First-principles data

With DD-RSH-CAM, we obtain for a rhodium-for-aluminum substitution in AlSb (aluminum antimonide) a nearest-neighbor Rh-Sb distance (charge state -2) of 2.57 Å and a Rh dopant offset from the lattice site at q = -2 of 0.23 Å.